Computed values

the aqueous equilibrium [Sn(H2O)5]²⁺ + SO4²⁻ ⇌ [Sn(SO4)(H2O)3] + 2 H2O, ligand, in any protonation state: sulfate
functional: ωB97M-V/SMD//B3LYP-D4 with no outer waters
remark: this method missed its lab check; the method's mean absolute error on like measurements is 8.1 log units
log K for binding at 25 °C: 14.4
standard Gibbs energy of reaction (Δ_rG°) at 25 °C: -82.5 kJ/mol

the gas-phase ligand exchange Co(acac)2 + BH3 → CoH(acac) + BH2OC(CH3)(CHC(CH3)(O)), acac: acetylacetonate
functional: PBE0-D3(BJ)//ωB97X-D3(BJ)
remark: not checked against measurements
transition-state enthalpy at 298 K (relative to the separated reactants, quartet path, step 2 of 2): 6.2 kJ/mol

Si [Fd-3m], interstitial F at the 90° Shockley partial, Burgers vector 1/6⟨112⟩, line along ⟨110⟩, glide plane (111), core structure: glide set, with the double-period reconstruction, one defect per 15.4 Å of line
functional: HSE06 on r2SCAN geometries
remark: not checked against measurements
equilibrium charge state q at the dislocation core for E_F = E_VBM + E_g/2: 1 e
stable q (bulk site, E_F − E_V = E_g/2): 1 e
Fermi level above the bulk VBM at which the defect at the core changes between charge states +1 and -1: 0.73 eV
Fermi level above the bulk VBM at which the defect in the bulk changes between charge states +1 and -1: 0.83 eV

a-InGaZnO (In:Ga:Zn = 10:1:1), In atom (bonded to 6 O at 2.17 to 2.45 Å), pristine structure from quench run 4
functional: HSE06 on r2SCAN geometries
remark: such values missed their lab check, which had only other elements; a learned potential made the glass
¹¹⁵In C_Q: -149 MHz

Zr₃Al [Pm3̄m, no. 221], aluminum self-interstitial
functional: DFT-r2SCAN
remark: this method missed its lab check on diffusion in compounds
diffusion barrier: 0.13 eV
activation enthalpy of diffusion, ΔH_f + ΔH_m, at stoichiometry and 300 °C: 3.97 eV

monoclinic HfO₂ with a fluorinated (001) face carrying bridging fluorine at an areal density of 7.6 nm⁻²
functional: PBEsol ΔSCF on r2SCAN+rVV10 geometries
remark: its lab check passed, but had no case like this; one of several forms of this termination; the surface is metastable, as it has a lower form; its calibration, in a metal, may not carry over
bulk-like Hf 4f7/2 binding energy at about 5 Å depth (vacuum-level reference, calibrated using one measured line): 22.15 eV

Ta₂C [P3̄m1, no. 164], tungsten interstitial
functional: RPBE on r2SCAN geometries
remark: not checked against measurements
heat of solution of W from bulk tungsten: 7.86 eV

In₂O₃ in the amorphous phase, O atom (of those within 4 Å) whose 1s level changes most at an O vacancy (charge +2)
functional: LAK with a full core hole on r2SCAN geometries
remark: such values missed their lab check; a learned potential made the glass; some sites aren't minima in HSE06; some sites include a lasting rearrangement of the glass
chemical shift of the O K-edge NEXAFS onset from the same atom's defect-free value, mean across 16 sites: -0.24 eV
shift in the O K-edge onset energy relative to the same atom in the defect-free structure, lowest value among 16 sites: -0.68 eV
chemical shift of the O K absorption edge onset relative to the same atom with no defect (top of the range over 16 sites): 0.12 eV
1σ(ΔE_onset) for O K-edge absorption over 16 sites: 0.27 eV
shift of the onset of the O K-edge absorption (relative to the same atom without the defect, mean over the 9 sites where it's bonded to 3 In): -0.28 eV
shift of the onset of the O K-edge absorption (relative to the same atom without the defect, mean over the 7 sites where it's bonded to 4 In): -0.18 eV

α-Al₂O₃, chromium interstitial, chemical potentials referenced to the elemental phases
functional: DFT-HSE06
remark: a lower state may be missing; a hybrid suits this metal reservoir poorly; not checked against measurements
defect formation energy E^f for a mid-gap Fermi level: 4.77 eV
favoured charge state with the Fermi energy at the middle of the band gap: 2 e
formation energy (charge +2, Fermi level at VBM): -3.34 eV
formation energy (charge +1, Fermi level at VBM): 2.37 eV
formation energy (charge 0, Fermi level at VBM): 9.42 eV

CaAu₂Si₂ [I4/mmm, no. 139], r2SCAN-optimized geometry
functional: LAK + Boltzmann transport with a constant relaxation time
remark: the same calculation in r2SCAN missed its lab check on Hall coefficients for a constant mean free path
ordinary R_H at 295 K (H ∥ a, low-field limit, negative if electron-like): -0.363 ×10⁻¹⁰ m³/C
normal Hall coefficient at 295 K in a weak magnetic field parallel to c (negative for n-type conduction): -0.171 ×10⁻¹⁰ m³/C
directional mean of the ordinary Hall coefficient for ω_cτ ≪ 1 at 295 K (R_H < 0 for electrons): -0.299 ×10⁻¹⁰ m³/C

amorphous InGaZnO₄ with a low mass density of 5.53 g cm⁻³, Zn atom (bonded to 3 O and 1 H; to 4 O without the defect; 1.83 Å from the defect) at interstitial H (charge -1; as H on metal; nearest metals Ga at 1.7 Å, Zn at 1.8 Å, Zn at 2.1 Å, Zn at 3.3 Å and Ga at 3.7 Å)
functional: LAK on r2SCAN geometries
remark: such values missed their lab check; a learned potential made the glass; usually not the lowest form at this charge; includes a lasting rearrangement of the glass
zinc-67 quadrupolar coupling C_Q: 30.8 MHz

CCCHO* + O* → CCCO* + OH* step on the (211) surface of Rh
functional: harmonic transition-state theory on r2SCAN+rVV10//rev-vdW-DF2
remark: the same calculation in rev-vdW-DF2 missed its lab check on barriers; the slab's lower magnetic state isn't used
log10(k_f/s⁻¹) at 200 °C, per site at unit coverages: 1.4
log10(k_f/s⁻¹) at 300 °C, per site at unit coverages: 3.5
log10(k_f/s⁻¹) at 400 °C, per site at unit coverages: 4.9
log10(k_rev/s⁻¹) at 300 °C, per site at unit coverages: -2.1

a-InZnO (In:Zn = 2:1), In atom (bonded to 6 O at 2.10 to 2.30 Å), pristine structure from quench run 2
functional: DFT-r2SCAN
remark: such values missed their lab check, which had only other elements; a learned potential made the glass
¹¹⁵In C_Q: -171 MHz
electric field gradient asymmetry parameter: 0.69

the gas-phase dissociative electron attachment e⁻ + AlCl2(dmae) → AlCl2 + dmae⁻, dmae: 2-dimethylaminoethoxo
functional: PBE0-D3(BJ)//ωB97X-D3(BJ)
remark: not checked against measurements
0 K thermochemical threshold energy: 4.23 eV

N at the Σ7 (0001) twist boundary in hexagonal close-packed Ru, 1.33 nm² per solute atom
functional: DFT-r2SCAN
remark: not checked against measurements
surface segregation energy from an interstitial site in bulk Ru, solute at its most stable site on either fracture surface (negative if bound): -3.10 eV

monoclinic ZrO2 [P21/c], Ge on Zr's site next to a vacancy of O, in its lowest form at each charge
functional: DFT-HSE06
remark: not checked against measurements
V_rel (q = 0): 2.9 Å^3
biaxial strain coefficient of the formation energy, (001) plane, tensile strain positive, charge state q = 0: -35 meV/%
strain coefficient of the formation energy for uniaxial stress along [100], tension positive, charge state q = 0: 11 meV/%

elementary step *SiCl₃ → *SiCl₂ + *Cl over Sc/Si-terminated ScSi(010) (lattice parameters ordered c < a < b)
functional: rev-vdW-DF2
remark: the saddle has no imaginary mode on a rigid slab; the program warned about an electronic state; the barrier may be too low, as DFT didn't follow the whole path
d(Cl–Si) at the transition state for the bond being cleaved: 2.56 Å
net Bader charge of the adsorbate at the transition state: -1.16 e
ZPE correction to the forward barrier: -0.01 eV

gas-phase reaction Rh(EtCp)(chd) → Rh(EtCp) + chd, chd: 1,3-cyclohexadiene
functional: PBE0-D3(BJ)
remark: not checked against measurements
bond dissociation enthalpy (BDE) at 298 K: 332.1 kJ/mol
reaction entropy at 298 K and 1 bar: 220 J/(mol K)

formation of Mo(CH₃NCH₂)(N(CH₃)₂)3* and H* from Mo(N(CH₃)₂)4* on the (110) surface of Mo with C preadsorbed at an areal density of 9.1 nm⁻², lateral cell area: 1.75 nm²
functional: rev-vdW-DF2
remark: this method puts whole depositions too far uphill; the surface itself rearranges; the layer rearranges into a lower form than its reference; it may split as it lands; the layer has a lower arrangement that the search missed; may include a further rebuilding of the surface
energy change of the surface reaction, each species adsorbed on its own: -0.65 eV

h-BN-like GaN with 16.7% Lu substitution on the cation sublattice, layers constrained to be planar, Ga₄₀Lu₈N₄₈ SQS supercell, one configuration, coherent with wurtzite (0001) at +2% biaxial strain
functional: HSE06 on r2SCAN+rVV10 geometries
remark: not checked against measurements
energy referenced to the wurtzite film: 373.3 meV per formula unit

Mo_Pt defect 2.3 Å below the Pt(111) surface
functional: rev-vdW-DF2
remark: this method missed its lab check on pure metals
E_sub (Mo replacing Pt, solid Mo and Pt as references): -1.97 eV
impurity segregation energy, E(this site) − E(same site type 4.6 Å deep): -0.14 eV

amorphous SiO₂ surface with 4.1 F atoms per nm², reaction HfCl4 → HfCl3* + Cl* (opening one of the surface's Si-O bonds), slab cell with a surface area of 1.45 nm²
functional: r2SCAN+rVV10
remark: not checked against measurements; one patch of a glass that a learned potential made; the slab has a lower form
reaction energy to the adsorbed products, relative to the separated reactants: -0.57 eV

gas-phase dissociative ionization e⁻ + Ta(NtBu)(NH2) → Ta(NH2) + NtBu⁺ (rearranged) + 2 e⁻
functional: ωB97M-V//ωB97X-D3(BJ)
remark: not checked against measurements
0 K thermochemical threshold energy: 11.73 eV

CH₃NCH₂_ads → CH₃NCH_ads + H_ads on aluminum-terminated Al₃Ti(110)
functional: RPBE//rev-vdW-DF2
remark: not checked against measurements
energy change of the surface reaction, each species adsorbed on its own: 0.29 eV